{"formula": "ordered FeGa0.2Al0.8", "sg": "P4/mmm, #123", "xc": "DFT (PBEsol)", "c13 [GPa]": 149.1, "c33 [GPa]": 276.6, "c44 [GPa]": 151.4, "maximum site-projected spin moment [Bohr magnetons]": 0.806, "isotropic Poisson ratio (VRH)": 0.264, "isotropic aggregate V_P [km s⁻¹]": 7.125}
{"formula": "NbPtGe", "sg": "P-6m2", "case": "(11-20) surface, 10.8 Å film", "xc": "hybrid DFT (HSE06)", "D(E) averaged from about 0.2 eV below to about 0.2 eV above E_F [states/eV per atom]": 0.452}